bare W(110), F atom (bonded to 2 W of the surface) of reacted SiF4 (split into F3Si (on W) and F (on W)), coverage 0.88 per nm²; r2SCAN+rVV10 (remark: other products may be lower); smallest r(F–W) to a substrate atom 2.12 angstrom; max. F-W bond length (adsorbate-substrate) 2.14 angstrom; z − z(top heavy atom of the adsorbate-free surface) 1.7 angstrom